First-principles data

1. AlInPSb (No. 160), (0001) in-plane biaxial strain of -3.6%: PET-MAD-S 1.6 (machine-learned potential) volume 26 Å³ per atom
2. Al2Pd3Sc (No. 123): r2SCAN resistivity from phonons at 300 K (in the basal plane) 12.02 μΩ cm, resistivity from phonons at 300 K (along c) 16.42 μΩ cm, electron-phonon coupling constant λ 0.454, electrons' mean free path at 300 K 10.87 nm
3. Ag3CuNi (No. 8), 8 GPa: r2SCAN lattice constant a 8.456 Å, lattice constant b 3.835 Å, lattice constant c 5.930 Å, density 10.62 g/cm³, mean distance to the nearest neighbour 2.630 Å, shortest distance from Ni to its first shell of neighbours 2.624 Å
4. CuZr3 (No. 123): HSE06 (remark: doubtful) mean Fermi velocity 3.150 10⁵ m/s
5. InAuI2 (C2/m): B1WC calculated band gap 0.8 eV
6. V3Mo2 (R-3m), -2.25% uniaxial strain along [0001], other dimensions held: r²SCAN+SOC density of states within about 0.2 eV of the Fermi level 0.881 states/eV per atom, energy relative to the unstrained cell 6.684 meV/atom, uniaxial stress, positive in tension -6.519 GPa
7. HfNSc (No. 187): PET-OMAD-S (machine-learned potential) volume 15 Å³ per atom
8. SnGeSi4 (P3m1), at 8 GPa: PET-OMAD-S (machine-learned potential) volume 21 Å³ per atom
9. Mo2Ru4AgAl (R-3m): MACE-MPA-0 (machine-learned potential) bulk modulus 261 GPa
10. Al5As6In (No. 21): LAK (remark: doubtful: it includes the strain energy of another functional's geometry) formation energy -0.5 eV per atom
11. Cd4ZnS4Se (R3m): M05 calculated smallest direct gap 3.167 eV
12. Mg2SeBr2 (P-3m1): r²SCAN+D3(BJ) mean electron effective mass 0.42 electron masses
13. BiMoN3 (No. 63), (001) in-plane biaxial strain of -2%: HSE06 longest distance from Mo to its first shell of neighbours 1.928 Å, strain normal to the (001) plane 0.985 %
14. MgSSe2Zn2 (No. 71): PET-MAD-S 1.6 (machine-learned potential) volume 19 Å³ per atom
15. Sc2Te3 (Immm): r2SCAN bulk modulus 37 GPa
16. Al8CoFeMn2 (No. 139): PBEsol+DMFT largest lasting moment of a d shell in the paramagnet 0.960 μB, largest instantaneous moment of a d shell 2.040 μB, mass enhancement of the quasiparticles 2.089
17. GePd4Si (No. 99): vdW-DF3-opt2 density of states within about 0.2 eV of the Fermi level 0.184 states/eV per atom
18. AuCuMgSc (No. 216): revTPSS density of states within about 0.2 eV of the Fermi level 0.565 states/eV per atom, mean Fermi velocity 5.960 10⁵ m/s
19. stannite Cu2GeSe4Zn, -3.6% uniaxial deformation along [100], cell otherwise fixed: HSE06 calculated band gap 0.9 eV [observed: unstrained Cu2GeSe4Zn (tetragonal): band gap = 1.63 eV]
20. Se3Zr (No. 11), uniaxially strained by +1% along [010]: rVV10 energy relative to the unstrained cell 0.823 meV/atom, uniaxial stress, positive in tension 1.063 GPa
21. zincblende MgSe, under +2.4% shear between [001] and [110]: LDA calculated band gap 2.2 eV [observed: unstrained MgSe (zinc blende, F-43m): band gap = 4.05 eV (300 K)]
22. AgGe2IrMg4 (No. 187): HSE06 formation energy -0.3 eV per atom
23. Cl3CsLi2 (No. 71): r2SCAN highest zone-centre vibration of the computed cell 357.9 cm⁻¹
24. Cu3LiTe4Ti (No. 215): PBEsol formation energy -0.4 eV per atom
25. Ag2HfRb2S4 (No. 21): PBEsol static dielectric constant 10
26. HgNi (No. 221): r2SCAN lattice constant a 3.110 Å, density 14.31 g/cm³, mean distance to the nearest neighbour 2.694 Å, shortest distance from Hg to its first shell of neighbours 2.694 Å, longest distance from Hg to its first shell of neighbours 2.694 Å [observed: HgNi (AuCu (L1_0) type, P4/mmm): density = 15.4 g/cm³ (X-ray density, X-ray diffraction)]
27. InS2SbSe (No. 11): PBEsol+D3(BJ) calculated band gap 1.0 eV
28. Ag2SiS3 (P21/c): LDA (remark: doubtful: it includes the strain energy of another functional's geometry) formation energy -0.4 eV per atom
29. Ga2NP (No. 115): PBEsol volume 15 Å³ per atom
30. Al2As5Ga3 (No. 119): HSE06 calculated band gap 1.8 eV [observed: Al0.40Ga0.60As (alloy, F-43m): band gap = 1.92 eV (film, 296 K, band-edge photoluminescence peak energy, composition by AES)]
31. Hf2S5SeZr (No. 8): HSE06+D3(BJ) calculated band gap 1.4 eV
32. NbRuTi2 (No. 123): PET-OMat-S (machine-learned potential) volume 16 Å³ per atom